Compound & Space group & Theory & net spin moment [μ_B/atom] \\
\hline
AgVF$_7$ & C2 & r²SCAN+U & 0.0 \\